Simulation summary

Crystal	Space group	Case	measured	Method	Remark	Result
trigonal HfTa2N4H2	P-3m1	-	-	PBEsol	-	formation enthalpy -1.15 eV/atom
trigonal Sn2MoTe5	P3	-	-	r²SCAN+rVV10	-	formation enthalpy -0.24 eV/atom
monoclinic Lu2NiO3(O2)	C2/m	-	-	r²SCAN+U	-	cell volume per atom 11.9 Å3/atom
orthorhombic cobalt arsenate	Amm2	-	-	r²SCAN+U	-	largest atom-resolved magnetic moment 2.59 Bohr magnetons; Js 0.00 T; E(lowest non-FM order) − E(FM) -8.8 meV per magnetic atom
monoclinic LuScCr4Si4	P2_1/m	-	-	PBEsol+DMFT at 600 K with a fixed double counting, paramagnetic	-	gap in the paramagnetic DMFT spectral function 0.0 eV; mass renormalisation factor within DMFT 3.04; Sommerfeld parameter γ per f.u. in dynamical mean-field theory (DMFT) 86.1 mJ/(mol K²); DMFT instantaneous local magnetic moment 2.74 Bohr magnetons; long-lived local magnetic moment (DMFT) 1.88 Bohr magnetons
NbVF6	P-1	-	-	r²SCAN+U	-	bulk modulus B 15 GPa
LaBi	Fm-3m	-	-	r2SCAN	-	exothermicity of the N2 uptake reaction 1.46 eV per molecule; first-step N2 uptake by mass 2.0 %
tetragonal Sm5Fe2Ga	I4/mcm	-	-	r2SCAN	-	cell volume per atom 25.7 Å3/atom
monoclinic boron phosphate	Pc	-	BPO4 (I-4): density 2.81 g/cm³	r²SCAN0	-	calculated minimum vertical gap between the valence and conduction bands 10.67 eV; mass per unit volume 2.85 g/cm³; energy relative to the most stable decomposition products 7 meV per atom
triclinic Cu2Be2O5	P1	-	-	r2SCAN	-	formation enthalpy -1.61 eV/atom
tetragonal Cr2MnGaC	P4/mmm	-	-	r2SCAN	-	mass per unit volume 6.29 g/cm³; energy relative to the most stable decomposition products 43 meV per atom; cohesive energy 4.20 eV/atom; total DOS at the Fermi energy 0.37 per eV per atom
rhombohedral LaYH4	R-3m	-	-	HSE06	-	calculated electronic band gap 0.00 eV
La2AlCr2N5	Cmmm	-	-	r2SCAN	-	cell volume per atom 14.0 Å3/atom
orthorhombic BiGa3O6	Pnma	-	-	r²SCAN+rVV10	-	calculated electronic band gap 3.51 eV
monoclinic BeAs2O6	C2	-	-	diffusion Monte Carlo on cohesion (with LDA's fixed nodes)	-	DMC cohesive energy 4.59 eV/atom
monoclinic NiCoScF7	P2_1/c	-	-	r²SCAN+U	-	mass per unit volume 3.86 g/cm³; energy relative to the most stable decomposition products 38 meV per atom
RbNiO2	Cmce	-	-	r2SCAN	-	shear modulus 14 GPa; elastic modulus 37 GPa
PbSn3Te4	Pm-3m	(110) surface	-	r²SCAN+rVV10	-	specific surface energy 0.40 J/m^2
rhombohedral CdNiO2	R-3m	-	-	r2SCAN	-	energy gain ΔE of the spin-spiral (SS) state vs. the lowest collinear state 1.0 meV per magnetic atom; spin-spiral rotation angle per unit length 247 ° per nm; real-space periodicity of the spiral magnetic order 15 Å; canting angle from collinear alignment of the spin spiral's closest spins that rotate relative to each other 77 degrees
triclinic In2TeS5	P-1	-	-	r²SCAN+rVV10	-	calculated minimum vertical gap between the valence and conduction bands 1.69 eV
SrZrAs2	R-3m	-	-	r2SCAN	-	cell volume per atom 25.0 Å3/atom
BaCrHfO6	P-421m	-	-	r2SCAN	-	formation enthalpy -2.81 eV/atom
monoclinic Li3MgNi3RuO8	P2	-	-	r²SCAN+U	-	shear modulus 80 GPa; elastic modulus 201 GPa
RbTiCdAs2	Cmme	-	-	r2SCAN	-	cell volume per atom 27.8 Å3/atom
K2CuTiO4	P-4n2	-	-	a test of r²SCAN+rVV10's magnetic order (no splitting calculated)	not an altermagnet, but too close in energy to one to be ranked	HSE06 mean altermagnetic band splitting 0.000 eV
orthorhombic BaLaFeMoO6	Amm2	-	-	r²SCAN+U	-	largest atom-resolved magnetic moment 3.96 Bohr magnetons; Js 0.00 T; E(lowest non-FM order) − E(FM) -129 meV per magnetic atom
monoclinic LiSiBO4	Pc	-	-	r2SCAN	-	mass per unit volume 2.77 g/cm³; energy relative to the most stable decomposition products -6 meV per atom; cohesive energy 6.17 eV/atom
LiNbO3-type zinc metastannate(11-20) surface	-	-	-	r2SCAN	-	ionization potential 7.20 eV
orthorhombic LaFe5P3	Pnma	-	-	r²SCAN+DMFT at 600 K with a fixed double counting	-	percentage of magnetic-ion-derived states at the poorer edge of the DMFT gap Eg, reported as 0 if Eg is zero or set by a wide band 0.00 %
monoclinic Y6Fe3Ni	Cm	-	-	r2SCAN	-	mass per unit volume 5.29 g/cm³; energy relative to the most stable decomposition products 120 meV per atom; cohesive energy 4.31 eV/atom; total DOS at the Fermi energy 0.78 per eV per atom
Pb3Se4	C2/m	-	-	r²SCAN+rVV10	-	mass per unit volume 7.58 g/cm³; energy relative to the most stable decomposition products 81 meV per atom; cohesive energy 3.37 eV/atom; total DOS at the Fermi energy 0.02 per eV per atom
cubic Mn3Ge7	Im-3m	-	-	r2SCAN	-	mass per unit volume 7.09 g/cm³; energy relative to the most stable decomposition products 274 meV per atom; cohesive energy 3.50 eV/atom; total DOS at the Fermi energy 0.45 per eV per atom